Simulation summary

cubic zinc-blende GaN with 25% of the cations substituted by La, unstressed, disorder represented by a single Ga36La12N48 quasirandom cell by r2SCAN+rVV10 (remark: not checked against measurements; sensitive to the k-mesh or electronic state) => E − Ewz 72.9 meV per formula unit
Al7BN8 [Cm], substitutional Ge impurity at the B site (Ge_B), ordered alloy, chemical potentials referenced to the elemental phases by hybrid DFT (HSE06) (remark: not checked against measurements) => defect formation energy at mid-gap 0.21 eV, stable charge state q at midgap EF 1 e, defect formation energy of the +1 charge state for EF at the valence band edge -2.32 eV, defect formation energy of the -1 charge state for EF at the valence band edge 5.54 eV
IrCl2* on Al/Ir-terminated IrAl(110) by rev-vdW-DF2 => shortest interfacial Ir–Al bond, adsorbate Ir to surface Al 2.38 Å, minimum Ir-Ir bond length between adsorbate and surface 2.81 Å, shortest interfacial Cl–Ir bond, adsorbate Cl to surface Ir 2.50 Å, Ir–Cl bond distance in the adsorbate 2.29 Å
Si(100) (2×1) reconstructed surface with every dimer atom capped by one Cl, reaction Cl* + aniline → NHPh* + HCl, cell footprint 1.18 nm², gas pressure set to 10 Pa by transition-state theory on HSE06-D3(BJ)//r2SCAN+rVV10 (remark: not checked against measurements) => Arrhenius-form activation energy for release of the gaseous product from the surface at 250 °C 0.15 eV, lg(k_des/s⁻¹) for gaseous product desorption, T = 250 °C 12.0
reaction cod* → cyclo[CCH2CH2CHCHCH2CH2CH]* + H* on Ru(0001), cod: 1,5-cyclooctadiene by harmonic transition-state theory on optB88-vdW//rev-vdW-DF2 (remark: the same calculation in rev-vdW-DF2 missed its lab check on barriers) => base-10 logarithm of the forward reaction rate constant in s⁻¹ at 200 °C 12.0, base-10 logarithm of the forward reaction rate constant in s⁻¹ at 300 °C 12.2, base-10 logarithm of the forward reaction rate constant in s⁻¹ at 400 °C 12.4, log10 of the reverse reaction rate per site in s⁻¹ at unit coverages and 300 °C 8.0, log10 γ at 300 °C, γ = reaction probability per gas-surface collision 0.0
wurtzite Al0.954La0.046N, 180° domain wall, (10-10) wall plane, IDB* (zigzag) domain wall, one random supercell of 216 sites, no configurational averaging by r2SCAN+rVV10 => single-domain lattice parameter a 3.143 Å, single-domain lattice parameter c 5.037 Å
uncovered NiAl(110) compared with amorphous SiO2 having an OH density of 4.1 nm⁻², initial uptake of MoCl5 after the inhibitor aniline (100 Pa; a full layer wherever it stays), precursor partial pressure 10 Pa by transition-state theory on r2SCAN+rVV10 (no better than guessing on published processes) (remark: this method missed its lab check on sticking probabilities; first steps on ideal surfaces, not a film's selectivity; one patch of a glass that a learned potential made; the slab has a lower form; this approach missed its lab check on selectivity) => base-10 logarithm of the NiAl(110)-to-SiO2 uptake rate ratio at 400 °C 1.8, base-10 logarithm of the NiAl(110)-to-SiO2 uptake rate ratio at 550 °C 2.2
non-crystalline In–Ga–Zn oxide with [In]:[Ga]:[Zn] = 5:1:3, O atom (bonded to 4 In; 3.84 Å from the defect) at interstitial H (charge +1; as a hydroxyl; nearest metals In at 2.5 Å, In at 2.7 Å, Zn at 2.8 Å, In at 2.9 Å and In at 3.0 Å) by DFT (r2SCAN) (remark: such values missed their lab check; a learned potential made the glass) => ¹⁷O NMR quadrupolar coupling parameter C_Q 0.87 MHz, quadrupolar asymmetry 0.07
hydroxylated (001) face of anatase-phase TiO2 bearing 4.7 terminal OH groups per square nanometer, surface O atom (bonded to 2 Ti; 0.9 Å below the surface's top heavy atom; one of 6 alike) by PBEsol ΔSCF on r2SCAN+rVV10 geometries (remark: the real surface's full reconstruction is left out) => EB(O 1s) (E_vac = 0, calibrated to one experimental line) 535.77 eV, XPS chemical shift of O 1s from the substrate component 0.09 eV
melt-quenched amorphous InGaZnO4 (quench rate 270 K/ps), O atom (bonded to 1 In and 2 Ga; 2.62 Å from the defect) at interstitial H (charge -1; as H on metal; nearest metals Ga at 1.6 Å, Zn at 2.5 Å, Zn at 2.8 Å, Ga at 3.1 Å and Ga at 3.2 Å) by DFT (r2SCAN) (remark: not checked against measurements; a learned potential made the glass; usually not the lowest form at this charge; without the cell's charged background, about 0.2 eV higher per unit of positive charge; with the core hole its sign may differ) => initial-state ΔBE(O 1s) vs. the O mean in the defect-free film -0.25 eV, ΔEB(O 1s, initial state) with respect to the same site in the defect-free cell -0.23 eV
amorphous SiO2 (densified), one HF molecule, energetically preferred site in one glass model, centered 2.82 Å from the nearest atom of the unperturbed network, closest approach H–O at 1.80 Å by r2SCAN on r2SCAN+rVV10 geometries (remark: not checked against measurements; the glass is a bond-switching model) => E_sol (vs. free gas, < 0 if bound) -0.37 eV
the aqueous cleavage of the B-O bond of [B(OH)3-OSiH3]⁻ (a cluster model of borosilicate glass) by water (helped by H3PO4), 3 further explicit waters, etchant at 1 mol/L, dissociative path by ωB97M-V/SMD//B3LYP-D4 (remark: this method missed its lab check) => free energy of the pre-reaction complex with respect to the isolated reactants at 25 °C -19.5 kJ mol⁻¹, Gibbs energy of the first transition state relative to the separated reactants (B-O breaks and 2 H transfers, 25 °C) -0.5 kJ/mol, free-energy change at 25 °C from the separated reactants to the intermediate with the bond broken and the site left vacant -36.8 kJ mol⁻¹, Gibbs free energy of TS2 (B–O bond formation) relative to the separated reactants at 25 °C 4.6 kJ mol⁻¹, product-complex free energy at 25 °C, referenced to the free reactants 0.9 kJ mol⁻¹
one Ti atom on unsupported monolayer h-BN with one missing N atom by rev-vdW-DF2 on r2SCAN+rVV10 geometries (remark: not checked against measurements; a trap on the path costs more to leave) => crossing barrier from the upper face to the lower face, with the landed adatom as initial state 1.93 eV, through-layer migration barrier for an atom landing on the lower face, relative to its landing site 1.93 eV
H added to a Ga vacancy near the interface of amorphous Al2O3 on amorphous InGaZnO4, 2.2 Å from interface 1 on the amorphous InGaZnO4 side by hybrid DFT (HSE06) (remark: one site in one model; includes a wider rearrangement of the stack; the passivant doesn't stay bonded at the defect; its depth differs with its charge; not checked against measurements) => binding energy of H relative to interstitial H at 4.7 Å into the amorphous InGaZnO4, positive for bound, EF at the a-InGaZnO4 midgap 0.15 eV
wurtzite Al0.67Sc0.33N:C,O (4.17% C and 4.17% O on an anion-site basis), unstressed, disorder represented by a single Al32Sc16C2N44O2 quasirandom cell by hybrid DFT (HSE06) => √(C33^D/ρ) 8.84 km s⁻¹
monoclinic HfO2 [P21/c], Al on Hf's site next to F on O's site, charge +1, spin 1/2, on the O site with 3 Hf at a mean 2.08 Å, about C1 symmetry, nucleus: F with 2 Hf at 2.21 Å and 1 Al at 2.35 Å, part of the defect, 2.63 Å from the atom with the most spin by hybrid DFT (HSE06) (remark: a lower, rearranged state exists; in a test radical the isotropic part was over 25% off the all-electron value) => isotropic ¹⁹F hyperfine coupling constant -0.70 MHz, anisotropic hf coupling A_aniso of ¹⁹F (A∥ = A_iso + 2A_aniso) 10.1 MHz
wurtzite GaN with 8.33% Sc on the cation sublattice, (0001)-oriented film at -2% biaxial strain, single Ga44Sc4N48 special quasirandom structure by r2SCAN+rVV10 (remark: not checked against measurements) => cell length a 3.141 Å, cell parameter c 5.251 Å
wet-etch step in which aqueous HF2⁻ breaks the Si-O bond of the SiO2 cluster model SiF3-OSi(OSiH3)3, 3 extra explicit H2O, [etchant] = 1 M, associative pathway by ωB97M-V/C-PCM//B3LYP-D4 (remark: this method missed its lab check) => free energy of the pre-reaction complex with respect to the isolated reactants at 25 °C 30.5 kJ mol⁻¹, ΔG for forming the first intermediate, an adduct, from the separate reactants at 25 °C -23.3 kJ mol⁻¹, free energy of the second transition state (Si–F bond formation and hydrogen transfer) with respect to the isolated reactants at 25 °C -8.1 kJ mol⁻¹, free energy of intermediate 2 (an adduct) with respect to the isolated reactants at 25 °C -22.9 kJ mol⁻¹, Gibbs free energy of the third intermediate (adduct) relative to the separated reactants at 25 °C -41.9 kJ mol⁻¹, product-complex free energy at 25 °C, referenced to the free reactants -42.0 kJ mol⁻¹
gas-phase reaction HfCl3(OSiH3) → HfCl3 + OSiH3 by a collision-limit estimate on ωB97M-V//PBE0-D3(BJ) (remark: not checked against measurements) => upper-limit estimate of log10(k∞ / s⁻¹) at T = 200 °C -45.1, upper-limit estimate of log10(k∞ / s⁻¹) at T = 300 °C -34.0, upper-limit estimate of log10(k∞ / s⁻¹) at T = 400 °C -26.2
bare (111)-oriented platinum surface, ordered monolayer of the thiol C4H10S (R-SH → RS* + ½ H2, R = butyl), 5 × 10¹⁴ molecules/cm², 1 per cell by rev-vdW-DF2 (remark: this kind of calculation missed its lab check; such tilts were far too large) => chain tilt with respect to the substrate normal 33 deg
amorphous W64B20N16 (a-W64B20N16), no spin polarization, coordination shell cut off at Σr_cov + 0.45 Å by DFT (r2SCAN) (remark: a learned potential made the glass) => average number of N neighbors per W atom 1.29, average number of W neighbors around W 10.75
the reaction CN* → C* + N* on Al-terminated θ-CuAl2(001) by harmonic transition-state theory on rev-vdW-DF2 (remark: this method missed its lab check on barriers; the surface itself rearranges) => base-10 logarithm of the forward reaction rate constant in s⁻¹ at 200 °C -2.2, base-10 logarithm of the forward reaction rate constant in s⁻¹ at 300 °C 0.4, base-10 logarithm of the forward reaction rate constant in s⁻¹ at 400 °C 2.2, log10 of the reverse reaction rate per site in s⁻¹ at unit coverages and 300 °C -6.3
HfO2 on InGaZnO4 (both amorphous), model's 4 O atoms bonded to two Hf and one Ga in the amorphous HfO2 in a stack by PBEsol on HSE06 geometries (remark: atoms' shifts narrowly missed their lab check; one small model of the interface; the band offset between the layers probably has the wrong sign) => mean initial-state ΔBE(O 1s) relative to the a-InGaZnO4 interior average -0.43 eV, minimum initial-state ΔBE(O 1s) vs. mean line in the a-InGaZnO4 interior -0.70 eV, maximum initial-state O 1s XPS chemical shift, measured from the mean peak position inside the amorphous InGaZnO4 0.00 eV
Cu (111), bare, reaction SiH2(NEt2)2 → SiH(NEt2)2* + H* (SiH2(NEt2)2 = bis(diethylamino)silane), 1.48 nm² surface unit cell by RPBE//r2SCAN+rVV10 (remark: r2SCAN+rVV10 missed its lab check on barriers) => reaction barrier from the adsorbed state 0.13 eV, ETS − E(separated reactants) 1.00 eV
the reaction N2* → 2 N* on Si-terminated tetragonal MoSi2(112) by harmonic transition-state theory on RPBE//rev-vdW-DF2 (remark: the surface itself rearranges) => base-10 logarithm of the forward reaction rate constant in s⁻¹ at 200 °C -7.6, base-10 logarithm of the forward reaction rate constant in s⁻¹ at 300 °C -4.7, base-10 logarithm of the forward reaction rate constant in s⁻¹ at 400 °C -2.7, log10 of the reverse reaction rate per site in s⁻¹ at unit coverages and 300 °C -10.5, log10 γ at 300 °C, γ = reaction probability per gas-surface collision -18.5
hydroxylated monoclinic ZrO2(-111), with 4.5 bridging OH per nm², reaction [C2H5O]* + MoO2Cl2 → Cl* + [C2H5O]MoO2Cl at a full inhibitor layer of ethanol (bound by EtOH + OH* → C2H5O* + H2O; 4.5 per nm²), less one molecule per cell,, 1.33 nm² cell by optB88-vdW//r2SCAN+rVV10 (remark: not checked against measurements) => overall reaction energy, separated reactants to separated products -0.19 eV
an isolated pair of neutral Xe and Ir atoms, lowest electronic state found, relative to the separate atoms by scalar-relativistic r2SCAN (remark: not checked against measurements; lacks spin-orbit coupling, which matters here) => E_int at R = 2 Å 3.313 eV, E_int at R = 2.2 Å 0.916 eV, E_int at R = 2.4 Å 0.283 eV, E_int at R = 2.6 Å 0.027 eV, E_int at R = 2.8 Å -0.137 eV
Rh2Si(102) surface [Pnma], outer planes as cut: Rh/Rh/Rh/Si at depths of 0.0/0.4/0.9/1.1 Å, axes: 5.5 × 3.9 × 7.4 Å by rev-vdW-DF2 (remark: not checked against measurements) => WF 4.92 eV
ligand redistribution MoOF4(g) + Al(CH3)3(g) → MoO(CH3)F3(g) + Al(CH3)2F(g) by ωB97M-V//ωB97X-D3(BJ) => Eckart κ(T) for the highest transition state at T = 100 °C 1, Eckart κ(T) for the highest transition state at T = 200 °C 1, Eckart κ(T) for the highest transition state at T = 300 °C 1, Eckart κ(T) for the highest transition state at T = 400 °C 1
amorphous Al2O3 surface bearing 7.2 OH groups per nm², CF3C2H4SH adsorbed, 1.11 nm² surface unit cell by transition-state theory on r2SCAN+rVV10 (remark: not checked against measurements; one patch of a glass that a learned potential made; the slab has a lower form) => Arrhenius Ea for molecular desorption at 250 °C 0.87 eV, log10 of the pre-exponential factor for molecular desorption in s⁻¹ at 250 °C 18.0, decadic logarithm of the molecular desorption rate constant in s⁻¹ at 150 °C 7.7, decadic logarithm of the molecular desorption rate constant in s⁻¹ at 250 °C 9.7, decadic logarithm of the molecular desorption rate constant in s⁻¹ at 350 °C 11.0, decadic logarithm of the molecular desorption rate constant in s⁻¹ at 450 °C 11.9
[TaCl6]- in aqueous media, octahedral, S = 0 by B3LYP-D4/C-PCM with 12 explicit outer waters => mean length of the Ta–Cl bonds 2.386 Å, number of hydrogen bonds donated to outer-sphere water molecules 0.00, number of H-bonds accepted from outer-shell waters 3
gaseous SO2(OH), name: hydroxodioxosulfur by binary-encounter-Bethe (BEB) theory on Hartree-Fock orbitals with an ωB97M-V threshold (remark: not checked against measurements) => total electron ionization (EI) cross-section maximum 6.42 Å², electron energy at the ionization cross section maximum 100 eV